{"compound": "tetragonal CaTc2Si2", "space_group": "I4/mmm, #139", "method": "r2SCAN", "volume [Å³/atom]": 17.4}
{"compound": "BaGa2Br5Cl", "space_group": "P212121", "method": "r2SCAN+rVV10", "volume [Å³/atom]": 30.4}